First-principles data

GGA-PBEsol run on Nb2SnB (space group P63/mmc), (10-12) surface finished: work function = 3.81 eV
r²SCAN run on AlSn6O8 (space group F-43m), (110) surface finished: work function = 5.20 eV